Simulation summary

At the DFT (r2SCAN) level, MoLaO4 (space group C2/c) shows a density of states within about 0.4 eV of the Fermi energy of 0.206 states/eV per atom, a spin polarization near the Fermi level of 97.07 % and a max. atomic spin moment m_s of 0.542 μ_B.
At the r2SCAN+rVV10+SOC level, GaPtSi (space group P4/nmm) shows a density of states within about 0.4 eV of the Fermi energy of 0.304 states/eV per atom.